Calculated properties

Q: What does r2SCAN0 give for monoclinic Cs2Li2ThO4 [C2/m] (on the lattice of Rb2Li2ThO4)?
A: The theoretical band gap is 5.01 eV.